crystal & space group & system & theory & remark & result \\
\hline
Ta3AlC2 & P63/mmc & +0.75% biaxial strain in the (10-10) plane & SevenNet-0 (machine-learned potential) & - & strain-induced change in total energy 1.350 meV/atom; mean biaxial stress (tension positive) 2.167 GPa \\
ScGaAl2N4 & P3m1 & -1.5% biaxial strain in the (0001) plane, other dimensions held & PET-OMat-S (machine-learned potential) & - & strain-induced change in total energy 6.921 meV/atom; mean biaxial stress (tension positive) -6.428 GPa \\
InGa$_{2}$AlP$_{4}$ & P$\bar{4}$m2 & +1.5% [001] uniaxial strain & GFN1-xTB (tight binding) & - & strain-induced change in total energy 1.034 meV/atom; uniaxial stress σ (positive in tension) 0.983 GPa \\
LiCaAlF$_{6}$ & P$\bar{3}$1c & (0001) biaxial strain, ε = +2% & PET-OMAD-S (machine-learned potential) & - & strain-induced change in total energy 3.006 meV/atom; mean biaxial stress (tension positive) 2.039 GPa \\
low quartz (SiO$_{2}$) & - & (11$\bar{2}$0) biaxial strain, ε = +2% & PET-OMat-S (machine-learned potential) & - & strain-induced change in total energy 3.376 meV/atom; mean biaxial stress (tension positive) 2.039 GPa \\
Ru & - & (10$\bar{1}$0) biaxial strain, ε = +3% & PET-OMAD-S (machine-learned potential) & - & strain-induced change in total energy 46.25 meV/atom; mean biaxial stress (tension positive) 17.38 GPa \\
ordered Si$_{0.5}$Sn$_{0.5}$ & P6$_{3}$mc & under biaxial strain of +1% in the (0001) plane, other dimensions fixed & optB88-vdW & - & strain-induced change in total energy 2.358 meV/atom; mean biaxial stress (tension positive) 1.180 GPa \\
AlBN2 & P3m1 & -3.6% biaxial strain in the (0001) plane & MACE-MPA-0 (machine-learned potential) & - & strain-induced change in total energy 37.58 meV/atom; mean biaxial stress (tension positive) -21.47 GPa \\
ordered Ta$_{0.5}$Nb$_{0.5}$N & P$\bar{6}$m2 & -2% [0001] uniaxial strain & PET-OMAD-S (machine-learned potential) & - & strain-induced change in total energy 8.179 meV/atom; uniaxial stress σ (positive in tension) -12.58 GPa \\
ordered Hf$_{0.5}$Ti$_{0.5}$O$_{2}$ & Pc & +1% [100] uniaxial strain & optB88-vdW & doubtful: it includes the strain energy of another functional's geometry & strain-induced change in total energy 1.299 meV/atom \\
α-Si$_{3}$N$_{4}$ & - & -1.2% [0001] uniaxial strain & PET-OMat-S+D3(BJ) (machine-learned potential) & - & strain-induced change in total energy 1.862 meV/atom; uniaxial stress σ (positive in tension) -4.730 GPa \\
MgCuZn$_{4}$O$_{6}$ & P3m1 & (0001) biaxial strain, ε = -1.5% & MACE-MPA-0 (machine-learned potential) & - & strain-induced change in total energy 3.638 meV/atom; mean biaxial stress (tension positive) -3.208 GPa \\
cubic BaTiO$_{3}$ & Pm$\bar{3}$m & (001) biaxial strain, ε = -2% & rigid-ion Morse (force field) & - & strain-induced change in total energy 7.132 meV/atom; mean biaxial stress (tension positive) -4.595 GPa \\
ZnSe & - & (001) biaxial strain, ε = -0.5% & DFT-PBE & - & strain-induced change in total energy 0.383 meV/atom \\
TiSnSe$_{4}$ & P3m1 & +2.25% strain along [0001], no Poisson relaxation & PBE+D3(BJ) & - & strain-induced change in total energy 1.132 meV/atom; uniaxial stress σ (positive in tension) 0.750 GPa \\
LaSO & Cmce & +0.75% [100] uniaxial strain & DFT-PBEsol & - & strain-induced change in total energy 0.370 meV/atom; uniaxial stress σ (positive in tension) 0.847 GPa \\
Zn$_{5}$S$_{2}$Se$_{2}$Te & R3m & (10$\bar{1}$0) biaxial strain, ε = +0.8% & DFT-PBE & - & strain-induced change in total energy 0.869 meV/atom; mean biaxial stress (tension positive) 0.845 GPa \\
Y3Sc2InN6 & P3m1 & -0.5% biaxial strain in the (0001) plane & PET-MAD-S 1.6 (machine-learned potential) & - & strain-induced change in total energy 0.788 meV/atom; mean biaxial stress (tension positive) -1.934 GPa \\
GaAs & - & +2% strain along [111], no Poisson relaxation & vdW-DF-cx & - & strain-induced change in total energy 3.923 meV/atom; uniaxial stress σ (positive in tension) 2.514 GPa \\
TiMoAl6 & P4/mmm & +2% uniaxial strain along [001], other dimensions held & EAM (force field) & doubtful: it relaxed to a cell whose proportions differ from the given one's by over 8% & strain-induced change in total energy 1.285 meV/atom; uniaxial stress σ (positive in tension) 1.145 GPa \\
MgO & - & under biaxial strain of +3% in the (001) plane, other dimensions fixed & rigid-ion Morse (force field) & - & strain-induced change in total energy 18.87 meV/atom; mean biaxial stress (tension positive) 9.632 GPa \\
Sr$_{2}$HfTiO$_{6}$ & Pmm2 & +2.25% [100] uniaxial strain & MACE-MPA-0 (machine-learned potential) & - & strain-induced change in total energy 5.216 meV/atom; uniaxial stress σ (positive in tension) 5.419 GPa \\
matlockite-type BiOBr & - & -0.75% [100] uniaxial strain & r2SCAN+D3(BJ) & - & strain-induced change in total energy 0.350 meV/atom; uniaxial stress σ (positive in tension) -0.678 GPa \\
Ag2CO3 & P21/m & +4.5% biaxial strain in the (100) plane & PET-OMAD-S+D3(BJ) (machine-learned potential) & - & strain-induced change in total energy 20.35 meV/atom; mean biaxial stress (tension positive) 5.821 GPa \\